First-principles data

Crystal & Case & Method & Remark & Result \\
\hline
Sb at an Zr site in a-ZrB2 & mean over sites & r²SCAN & not checked against measurements; a learned potential made the glass; some hops differ from the host atom's; sites were chosen for an easy hop of the host's atom & E_bind to an adjacent Zr vacancy (> 0 for attraction) 0.44 eV; relative activation energy for vacancy hopping vs Zr (barrier difference less binding) -0.88 eV \\
La on Zr's site in amorphous Zr41Si11N48 & mean over sites & r²SCAN & not checked against measurements; a learned potential made the glass; some hops differ from the host atom's; sites were chosen for an easy hop of the host's atom & E_bind to an adjacent Zr vacancy (> 0 for attraction) 0.17 eV; relative activation energy for vacancy hopping vs Zr (barrier difference less binding) -1.40 eV \\
Ge at an Zr site in a-Ni50Zr50 & mean over sites & RPBE on r²SCAN geometries & not checked against measurements; a learned potential made the glass; some hops differ from the host atom's; only 1 site gave a value; sites were chosen for an easy hop of the host's atom & E_bind to an adjacent Zr vacancy (> 0 for attraction) 0.07 eV \\